Crystal  Symmetry  Functional  Energy of formation [eV per atom]
trigonal CaAgCrF₆  P-31c  PBE+U  -3.04